{"compound": "CH2C(O)O on Ir(100)", "method": "optB88-vdW//rev-vdW-DF2", "remark": "the same calculation in rev-vdW-DF2 missed its lab check", "formation energy referenced to gas-phase CH4, H2O and H2 [eV]": 1.70}
{"compound": "NH2NH on Mo(110) with 4.5 preadsorbed N(CH3)2 per nm²", "system": "surface cell area 1.12 nm²", "method": "rev-vdW-DF2", "remark": "this method missed its lab check on clean surfaces; the layer rearranges into a higher form than its reference, and a lower one may exist", "E_f (vs. NH3(g), H2(g)) [eV]": 0.60, "ΔE_ads relative to the clean surface (positive = weaker adsorption) [eV]": 0.99}